Q: What does DFT (PBEsol) give for tetragonal LaCuAl$_{3}$ [I4mm]?
A: The phonon-limited resistivity at 300 K along the best direction is 11.79 μΩ cm, the ratio of the highest to the lowest resistivity by direction is 1.57, the phonon-limited resistivity at 77 K by Ziman's formula is 1.90 μΩ cm, the rise of the phonon-limited resistivity with temperature at 300 K is 0.37 % per K, the Drude lifetime of the electrons at 300 K is 20.6 fs and the plasma energy in PBEsol is 4.21 eV.